Within the study of a defect in HSE06 (with r2SCAN's lattice and size correction), Y-site W in Y2Ba2O5 [C2/m, monoclinic] is found to have a defect's deepest level by HSE06, from the nearer band edge of 1.89 eV.